NiRuRh2 intermetallic (Pmmm, #47) was studied in r²SCAN, where its plasma frequency ω_p equals 5.94 eV, its Fermi velocity v_F (rms) equals 4.14 ×10⁵ m/s, its resistivity–mean free path product (ρλ) equals 6.28 ×10⁻¹⁶ Ω m², its minimum plasma frequency equals 5.03 eV, its ω_p,max equals 6.87 eV and its product of bulk resistivity and mean free path (ρ_0λ) along the optimal axis equals 4.62 ×10⁻¹⁶ Ω m².

zirconium cobalt boride (Zr2Co12B7) (P-6, #174) was studied in r²SCAN, where its Zr 4d PDOS at E_F (states/eV/Zr atom) equals 0.28, its Co 3d PDOS at E_F (states/eV/Co atom) equals 0.59 and its B 2p PDOS at E_F (states/eV/B atom) equals 0.12.

Within r²SCAN+U shifted to the HSE06 gap, MnKClF2 (P4/mmm, #123) is found to have a RI at 589 nm (polarization ⊥ c) of 1.56 and an index of refraction for c-polarized light (589 nm) of 1.64.

Within r²SCAN, dysprosium platinum phosphide (DyPtP) (P-6m2, #187) is found to have an imaginary part of the interband dielectric function at 3 eV of 8.4 and an imaginary part of the interband dielectric function at 5 eV of 11.

potassium tantalum fluoride (K2TaF8) (P-1, #2) was studied in r²SCAN, where its n-type DOS effective mass equals 19 m0, its 300 K effective density of conduction-band states N_C equals 2.1e+21 per cm³, its gap to the next-higher conduction band in the same spin channel equals 2.94 eV, its energy separation to the opposite-spin conduction band minimum equals 2.98 eV, its effective hole mass for density of states calculations equals 30 m0 and its 300 K effective density of valence-band states N_V equals 4.1e+21 per cm³.

SrNiPdGa intermetallic (R3m, #160) was studied in r²SCAN, where its number of electrons in occupied 3d states per Ni atom equals 9.0, its barycentre of the filled part of the Ni 3d band referenced to the Fermi energy equals -1.48 eV, its number of electrons in occupied 4d states per Pd atom equals 9.4, its barycentre of the filled part of the Pd 4d band referenced to the Fermi energy equals -3.42 eV, its number of electrons in occupied 4s states per Ga atom equals 1.4 and its barycentre of the filled part of the Ga 4s band referenced to the Fermi energy equals -6.79 eV.

Ga2TeSe4 (I4/m, #87) was studied in r²SCAN+rVV10, where its energy offset between the first and second valence bands equals 0.85 eV.

Within r²SCAN, SrSn5 (Immm) is found to have a N(E_F) including spin-orbit coupling of 0.40 per eV per atom.